DFT results

## amorphous oxide with a metal composition of In:Ga:Zn = 1:4:1, O atom (bonded to 1 In and 2 Ga; 2.98 Å from the defect) at interstitial H (charge -1; as a hydroxyl; nearest metals Zn at 2.3 Å, Ga at 2.3 Å, In at 2.5 Å, Ga at 2.8 Å and Ga at 3.0 Å)
r2SCAN results
remark: not checked against measurements; a learned potential made the glass; metals trap two of the electrons, and in HSE06 such forms are almost never as stable as charge +1; without the cell's charged background, about 0.2 eV higher per unit of positive charge; with the core hole its sign may differ
O 1s binding energy shift without final-state effects, relative to the O average in the defect-free film: -0.06 eV
O 1s BE shift (initial state only, same atom, defective minus pristine): -0.16 eV